crystal & system & method & remark & result \\
\hline
transition state of the gas-phase reaction Zr(N(CH3)2)4 + Si(NH2)4 → Zr(NHSi(NH2)3)(N(CH3)2)3 + HN(CH3)2 & singlet path; second reactant: a molecular model of an amino group; surface modeled: silicon nitride & ωB97X-D3(BJ) & another of the model's groups binds in the highest saddle, which may lie too low & interatomic distance R(Zr-N) of the cleaving bond 2.35 Å; Mayer bond order of the breaking Zr–N bond 0.47; interatomic distance R(H-N) of the cleaving bond 1.21 Å; Mayer bond order of the breaking H–N bond 0.53; forming Zr–N bond length 2.42 Å; forming-bond Zr-N Mayer BO 0.41 \\
gaseous Zr(NCO)4 & - & PBE0-D3(BJ) & - & Zr-N bond distance, center to ligand 2.020 Å; IAO net atomic charge on the central zirconium atom 1.62 e; Bader charge of the central Zr atom 2.62 e \\
gaseous Zr(NMe2)2⁺ & doublet, cation of: bis(dimethylamido)zirconium & ωB97X-D3(BJ) & - & Zr–N distance (center to ligand) 1.947 Å; angle subtended at Zr by two N atoms 110 degrees \\
gaseous Zr(NH2)2⁺ & doublet, cation of: diamidozirconium & ωB97X-D3(BJ) & - & Zr–N distance (center to ligand) 1.960 Å; angle subtended at Zr by two N atoms 109 degrees \\
second transition state in the aqueous cleavage of the Zr-N bond of ZrF3-NHZr(OH)3 (a cluster model of the oxidised surface of a nitride of Zr) by HCl & 3 further explicit waters, etchant at 1 mol/L, its parts already together, a path on which the metal first binds the new group; at this point: Zr-N breaks & B3LYP-D4/C-PCM & - & Zr-N bond distance (bond to the leaving group) 3.491 Å; modulus of the imaginary frequency ωi 66 cm⁻¹ \\